DFT results

Task: estimate the HSE result for Cd1 O8 Si2 Zn3 [Imm2].
Answer: calculated max. energy gap near E_F 3.445 eV and calculated energy gap between occupied and unoccupied states 3.445 eV